Within PBEsol, ordered In0.5Ga0.5As [P3m1] (remark: doubtful: the cell and its end members may not have kept one structure) is found to have an E_mix (ref. InAs and GaAs, both P63mc) of 29.48 meV atom⁻¹.
ordered In0.25Ga0.75As [P3m1] was studied in PET-OMAD-S+D3(BJ) (machine-learned potential) (remark: doubtful: the cell and its end members may not have kept one structure), where its E_mix (ref. InAs and GaAs, both P63mc) equals 21.05 meV atom⁻¹.